Computed values

Task: estimate the an optimally tuned hybrid (PBE-based, with a spin-orbit correction) result for InZnMgBiO6 (R3, rhombohedral).
Answer: computed optimally tuned hybrid-functional separation between the lowest direct gap and the fundamental gap 0.14 eV